DFT results

gaseous Ta(NEt2)2 (name: bis(diethylamido)tantalum) was studied in B2GP-PLYP-D3(BJ)//ωB97X-D3(BJ) (remark: not checked against measurements; a ground state's spin is unsure), where its adiabatic ionization energy (AIE) including structural rearrangement of the cation equals 5.49 eV.
gaseous SiH3 (name: silyl radical) was studied in CCSD(T)//ωB97X-D3(BJ), where its first adiabatic ionization energy equals 8.09 eV and its adiabatic electron affinity (AEA) equals 1.37 eV.
Within ωB97M-V//ωB97X-D3(BJ), gaseous ScHEt (name: ethylhydridoscandium) (remark: not checked against measurements) is found to have a first adiabatic ionization energy of 5.86 eV.
gaseous CI4 (name: tetraiodomethane) was studied in B2GP-PLYP-D3(BJ)//ωB97X-D3(BJ) (remark: not checked against measurements), where its adiabatic ionization energy (AIE) including structural rearrangement of the cation equals 8.86 eV, its vertical electron affinity equals 1.61 eV, its adiabatic electron affinity (AEA) equals 2.21 eV and its anion vertical detachment energy equals 2.23 eV.